First-principles data

| Formula | System | Method | Remark | Result |
|---|---|---|---|---|
| H₃O⁺-mediated Si–N hydrolysis in the SiN_x cluster model Si(NHSiH₃)(OH)₂-NHSiH₃ in aqueous acid | associative pathway, 3 additional explicit waters, etchant concentration 1 mol/L | ωB97M-V/C-PCM//B3LYP-D4 | this method missed its lab check; in ωB97M-V/SMD it lies below a neighboring minimum, so is no barrier from that side | Gibbs free energy of the second transition state (H transfer) relative to the separated reactants at 25 °C 36.2 kJ/mol; relative Gibbs energy of the third transition state (hydrogen transfer, 25 °C, separated reactants = 0) 43.9 kJ/mol |
| B-O bond-breaking reaction of water with the borosilicate glass model BF₂-OSi(OH)₃ in aqueous solution (aided by H₃PO₄) | associative pathway, 3 additional explicit waters, etchant concentration 1 mol/L | ωB97M-V/C-PCM//B3LYP-D4 | this method missed its lab check; in ωB97M-V/SMD it lies below a neighboring minimum, so is no barrier from that side | G_rel of the 2nd TS (2 H transfers, T = 25 °C, zero at isolated reactants) -15.0 kJ/mol |
| OH⁻-induced Si–H bond rupture in SiH(SiH₃)₂-H (a molecular model of silicon) in aqueous media | associative pathway, 2 additional explicit waters, etchant concentration 1 mol/L | PBE0-D3(BJ)/SMD//B3LYP-D4 | this method missed its lab check; no saddle was found, so a constrained structure stands in for it | ΔG(isolated reactants → transition state 2) for cleavage of the Si–H bond at 25 °C 64.5 kJ/mol |
| Si–Si bond-breaking reaction in H2O solution between the HF₂⁻ anion and an edge SiF₂-Si unit of the H-saturated Si10 cage representing a silicon (100) facet | associative pathway, 3 additional explicit waters, etchant concentration 1 mol/L | ωB97M-V/SMD//B3LYP-D4 | this method missed its lab check; no saddle was found, so a constrained structure stands in for it | free energy of the second transition state (Si–Si bond breaking) with respect to the isolated reactants at 25 °C 35.8 kJ/mol |